Calculated properties

Crystal  Space group  Theory  WGP extinction ratio at λ = 365 nm [dB]  WGP transmittance T at λ = 365 nm [%]
Os2TiAl  Fm-3m  Meep, on r²SCAN  48.4  58
Ta2Ir2InSb  I-42d  Meep, on r²SCAN with the gap of HSE06  49.6  57
Li2In2AlGe2As  Cc  Meep, on r²SCAN with the gap of HSE06  61.8  57
PrW2Si2C  P4/mmm  Meep, on r²SCAN  38.0  63